Simulation summary

GGA-PBE gives BaSiSO6 (F-43m) a volume of 10.9 Å³/atom.